monoclinic Cd4Ni2Se3Te3 (Pm, No. 6)
functional: SevenNet-l3i5 (machine-learned potential)
volume per atom: 28.0 Å3/atom